Σ5 (310)[001] symmetric tilt coincidence-site-lattice boundary in CsCl-type IrAl with Mn occupying the Al site, substitutional at an Al site 2.0 Å from the GB plane, one solute per 0.85 nm²; r²SCAN (remark: not checked against measurements); segregation energy from a substitutional site in bulk IrAl (negative if bound): 0.20 eV